Computed values

At the RPBE-D3//r2SCAN+rVV10 level, atomic F adsorbed on α-quartz SiO2(10-10) with 7.6 vicinal silanols per nm² (0.76/nm² coverage) (remark: the same calculation in r2SCAN+rVV10 missed its lab check) shows an energy of adsorption, negative when adsorption is favorable of -0.90 eV and an E_ads (vs. ½ F₂) of 0.08 eV.

According to vdW-DF2, WOCl₄ on Ru(0001) bearing a (2×2) quarter layer of O at hcp sites (non-dissociative adsorption, θ = 0.99 nm⁻²) (remark: not checked against measurements; at best metastable, as a reacted form is lower in r2SCAN+rVV10) has an energy of adsorption, negative when adsorption is favorable of -1.69 eV.